First-principles data

MoSi4Ti3 (Pmmm); vdW-DF-cx (remark: doubtful: it includes the strain energy of another functional's geometry); formation energy -0.48 eV/atom
ordered Cd0.5Zn0.5F2 (Cmmm), -3% [100] uniaxial strain, lateral dimensions fixed; GGA-PBEsol; static dielectric constant 9.4
SmPd2Zn2 (I4/mmm); GGA-PBE; density 8.513 g/cm³; mean distance to the nearest neighbour 2.675 Å; lattice constant a 4.267 Å; lattice constant c 10.58 Å; mean distance from the Zn site to its 5 nearest neighbours 2.540 Å
Al2P7Sc5 (C2/m); SevenNet-l3i5 (machine-learned potential) (remark: without LO-TO splitting); highest zone-center phonon frequency 316 cm-1